First-principles data

When potassium tetrafluoroferrate(III) (KFeF4) (Pm) is calculated with DFT (PBE), the computed least direct gap is 0.40 eV.
When Bi2ScGaO6 (R3) is calculated with HSE06 hybrid DFT, the computed least direct gap is 4.27 eV.
We ran r2SCAN meta-GGA on CsRbCu2O2 (Immm) and found that its computed least direct gap is 1.45 eV.
We ran HSE06 hybrid DFT on NaBC2O6 (I-42d) and found that its computed least direct gap is 6.69 eV.
When Li2MgH4 (Imma) is calculated with HSE06 hybrid DFT, the computed least direct gap is 4.51 eV.
When Tl2BiInO4 (P2/c) is calculated with HSE06 hybrid DFT, the computed least direct gap is 1.00 eV.
We ran r²SCAN+rVV10 on ilmenite TiSnO3 and found that its computed least direct gap is 1.61 eV.
When Pb2Ni5O12 (P2/m) is calculated with HSE06 hybrid DFT, the computed least direct gap is 1.49 eV.